Simulation summary

W3Ru4B3 (space group P63mc); r2SCAN meta-GGA; total magnetic moment per atom: 0.00 μB/atom
Fe2SiO4 (space group Imm2); r2SCAN meta-GGA; total magnetic moment per atom: 1.14 μB/atom
NaLiSiF₆ (space group P312); HSE06 hybrid DFT; total magnetic moment per atom: 0.00 μB/atom
Ba₂IrO₅ (space group P4/mmm); r2SCAN+rVV10; total magnetic moment per atom: 0.00 μB/atom
LiYS2 (space group Cm); r2SCAN meta-GGA; total magnetic moment per atom: 0.00 μB/atom
HfZrAl2 (space group R3m); r2SCAN meta-GGA; total magnetic moment per atom: 0.00 μB/atom
Ba₃SnO (space group Imma); DFT (PBE); total magnetic moment per atom: 0.00 μB/atom
YBeB2 (space group P63/mmc); r2SCAN meta-GGA; total magnetic moment per atom: 0.00 μB/atom
Sc₄CF₆ (space group P4₂/nmc); r2SCAN meta-GGA; total magnetic moment per atom: 0.00 μB/atom
KZnMoF₆ (space group Pmma); r2SCAN meta-GGA; total magnetic moment per atom: 0.00 μB/atom
ZnTi(BO₃)₂ (space group R-3); HSE06 hybrid DFT; total magnetic moment per atom: 0.00 μB/atom
LaFePd₄ (space group Cmmm); DFT (PBE); total magnetic moment per atom: 0.59 μB/atom
BaFe₂O₄ (space group R3); r2SCAN+U; total magnetic moment per atom: 0.00 μB/atom
LiBe₄AlN₄ (space group C2/c); r2SCAN meta-GGA; total magnetic moment per atom: 0.00 μB/atom
SmSI (space group R-3m); rev-vdW-DF2 (remark: 4f moments left out); total magnetic moment per atom: 0.00 μB/atom
Na2PdS2 (space group Cmc21); rev-vdW-DF2; total magnetic moment per atom: 0.00 μB/atom